DFT results

NaHSe in P4/nmm, tetragonal was studied in BEEF-vdW (remark: doubtful: it relaxed to a cell whose proportions differ from the given one's by over 8%), where its shear sound speed (polycrystalline) equals 1.485 km/s and its Debye temperature from elastic constants equals 166.7 K.
ordered Ba$_{2}$Sn$_{0.5}$Ge$_{0.5}$Bi$_{2}$ in Cm, monoclinic ((010) in-plane biaxial strain of -1.2%) was studied in r²SCAN, where its lattice parameter a equals 13.04 Å, its lattice parameter b equals 4.765 Å, its cell length c equals 13.28 Å, its density equals 6.856 g/cm^3, its average nearest-neighbor distance equals 3.106 Å and its min. Bi–1NN distance equals 2.782 Å.
Within PBEsol, ordered Ba$_{0.5}$Sr$_{0.5}$SeO$_{4}$ in P$\bar{3}$m1, trigonal (remark: without LO-TO splitting) is found to have an ω$_{max}$(Γ) of 889 cm-1.
AgGa2PSe2 in I-4m2 (+1% biaxial strain in the (001) plane) was studied in HSE06, where its calculated smallest direct gap equals 1.255 eV, its total energy per atom referenced to zero strain equals 1.246 meV/atom and its direction-averaged in-plane stress σ$_{ip}$ (positive for tension) equals 0.873 GPa.
C$_{8}$H$_{5}$ClN$_{4}$ in P$\bar{1}$, triclinic (+1% equibiaxial strain in (001), other strain components zero) was studied in r2SCAN+D3(BJ), where its total energy per atom referenced to zero strain equals 0.194 meV/atom and its direction-averaged in-plane stress σ$_{ip}$ (positive for tension) equals 0.286 GPa.
Within SCAN, antiperovskite La$_{3}$InN in Pm$\bar{3}$m, cubic ((001) in-plane biaxial strain of +1.5%) is found to have a calculated E$_{gap}$ of 0.0 eV.
Within PET-OMat-S (machine-learned potential), Zr$_{3}$FeSe$_{6}$ in R$\bar{3}$, rhombohedral is found to have a bulk modulus B$_{0}$ of 54 GPa.
HfWO$_{4}$ in P4/nmm, tetragonal was studied in PBEsol, where its average volume per atom equals 10 Å³ per atom.